When RuAl (ruthenium aluminide) in Pm-3m (under uniaxial tension along [100], all other stress components relaxed) is calculated with RPBE, the true stress at 15% elongation is 21.3 GPa, the true stress at 16.2% elongation is 21.2 GPa and the true stress at 17.5% elongation is 20.2 GPa.
We ran CCSD(T)//ωB97X-D3(BJ) on the H⁻ + SiI⁺ ion-pair channel of gas-phase SiHI under electron impact (remark: not checked against measurements) and found that its minimum energy thermochemically required for the reaction at 0 K is 9.50 eV.
We ran PBEsol ΔSCF on r2SCAN+rVV10 geometries on an I atom (bonded to Sb; one of 3 alike) of gaseous antimony triiodide (SbI3) (single molecule in vacuum) (remark: its lab check passed, but lacked some of these elements) and found that its I 3d5/2 core-electron binding energy (CEBE) relative to vacuum after calibration to a single measured line is 626.15 eV and its I 3d5/2 XPS chemical shift referenced to the I atom bonded to H in the free HI molecule is -1.41 eV.
We ran r2SCAN on titanium-doped ZrO₂ in the polar Pca2_1 phase, Ti on 6.25% of cation sites (one Zr₃₀Ti₂O₆₄ quasi-random supercell as a single-domain (001) film, equibiaxial strain of 0%, Voigt axes set with 1 on the long axis and 3 on the polarization vector counted from the fluorite structure) (remark: not checked against measurements) and found that its 33 component of the piezoelectric stress tensor e is -1.94 C/m2, its 31 component of the piezoelectric stress tensor e is -3.11 C/m2, its 32 component of the piezoelectric stress tensor e is -2.51 C/m2, its 15 component of the piezoelectric stress tensor e is -0.51 C/m2 and its 24 component of the piezoelectric stress tensor e is 0.66 C/m2.